Simulation summary

Within DFT (PBEsol), a (0 1 0)-oriented surface of rammelsbergite (NiAs$_2$) (5.8-Å-thick slab) is found to have a density of states within about 0.2 eV of the Fermi level of 0.811 states/eV per atom.

Al$_2$Ga$_4$SbP$_2$N$_3$ [Pm] was studied in DFT (PBEsol), where its density equals 4.718 g/cm³, its mean distance to the nearest neighbour equals 2.062 Å, its lattice constant a equals 6.460 Å, its lattice constant b equals 3.443 Å, its lattice constant c equals 8.841 Å and its β of the conventional cell equals 90.93 °.

Sn$_3$VS$_8$ [P$\bar{3}$m1] was studied in DFT (LDA) (remark: doubtful: it includes the strain energy of another functional's geometry), where its formation energy equals -0.56 eV per atom.

Measurements on Bi2Se3 (R-3m) find a hole mass of 0.25 m_e (cyclotron mass, B perpendicular to c). paraguanajuatite (Bi$_2$Se$_3$) was studied in DFT (LDA) (remark: doubtful: the gap is so narrow that the bands may be inverted), where its hole mass (harmonic mean over directions) equals 0.215 m_e.

An isolated sheet of PtHfSe$_2$Te$_2$ was studied in DFT (PBEsol) (remark: doubtful), where its density of states within about 0.4 eV of the Fermi level equals 0.259 states/eV per atom.

Within DFT (PBE), the (010) surface of CoNi2Al2 [Imm2] (5.3 Å film) is found to have a work function of 4.54 eV.

Within PBE+D4, the rock-salt InN (1 1 0) surface [Fm$\bar{3}$m] (11.5-Å-thick slab) (remark: doubtful: it includes the strain energy of another functional's geometry) is found to have a surface energy of 1.86 J/m².

MgRbCl$_3$ [P6$_3$/mmc] was studied in DFT (PBE), where its calculated band gap equals 4.91 eV.

Within DFT (r2SCAN), D019 InTi$_3$ [P6$_3$/mmc] (remark: doubtful) is found to have a density of states within about 0.2 eV of the Fermi level of 0.737 states/eV per atom.

A (0 0 1)-oriented surface of thenardite (Na$_2$SO$_4$) (6.2-Å-thick slab) was studied in DFT (PBEsol), where its mean distance to the nearest neighbour equals 1.726 Å, its distance between the film's outermost nuclei equals 4.827 Å and its shortest distance between two atoms equals 1.483 Å.

A neutral selenium vacancy defect (VSe) in WNbSe$_2$Te$_2$ [P$\bar{6}$m2] (24-site supercell, all Δμ = 0 relative to the elemental phases) was studied in vdW-DF-cx (remark: doubtful: it includes the strain energy of another functional's geometry), where its formation energy equals 4.29 eV.

In experiments on SiO2 (amorphous), the ionisation energy is 9.4 eV. Within HSE06@PBE, a (1 1 0)-oriented surface of orthorhombic tridymite (SiO$_2$) [C222$_1$] (4.4-Å-thick slab) is found to have an ionization potential of 9.74 eV.

Within DFT (PBE), TiWO$_4$ [Imm2] is found to have a lattice constant a of 3.988 Å, a lattice constant b of 6.227 Å, a lattice constant c of 8.848 Å, a density of 4.469 g/cm³, a mean distance to the nearest neighbour of 1.896 Å and a shortest distance between two atoms of 1.855 Å.

The (110) surface of CoPt2Ni [Pmmm] (4.3 Å film) was studied in MACE-MPA-0 (machine-learned potential), where its surface energy equals 1.73 J/m².

the NbTaN$_2$ (1 0 0) surface [Imm2] (5.8-Å-thick slab) was studied in DFT (r2SCAN), where its work function equals 4.32 eV.

the AuAg$_3$S$_2$ (0001) surface [R32] (11.0-Å-thick slab) was studied in HSE06@PBE, where its ionization potential equals 6.33 eV.

Within DFT (PBE), the Cd$_3$MgS$_2$Te$_2$ (11$\bar{2}$0) surface [R3m] (10.8-Å-thick slab) is found to have an electron affinity of 3.88 eV.

Experiment gives TaLiO3 (R3c) a static permittivity of 43.4 (congruent, 48.5% Li/(Li+Ta), bulk). Within DFT (PBEsol), ferroelectric TaLiO$_3$ is found to have a static dielectric constant of 40.5.

Within rigid-ion Morse (force field), the rutile SnO$_2$ (1 0 0) surface (4.8-Å-thick slab) is found to have a surface energy of 2.17 J/m².

Within DFT (PBE), the (100) surface of In3P2As [I-4m2] (6.4 Å film) is found to have an electron affinity of 4.47 eV.

the Zn$_2$CdMgO$_4$ (0 1 0) surface [Amm2] (3.9-Å-thick slab) was studied in PBE+D3 (remark: doubtful: it includes the strain energy of another functional's geometry), where its surface energy equals 2.69 J/m².

Within r²SCAN+D3(BJ), Cd$_4$MgSTe$_4$ [Cm] is found to have a calculated band gap of 1.35 eV.

In experiments on bulk RhTi (phase not stated), the band gap is 0 eV (a metal, no gap). the RhTi (11$\bar{2}$0) surface [P$\bar{6}$m2] (5.7-Å-thick slab) was studied in DFT (PBE), where its calculated band gap equals 0.00 eV.

InLiTe$_2$ [P3m1] was studied in DFT (PBE), where its lattice constant a equals 4.572 Å and its lattice constant c equals 7.472 Å.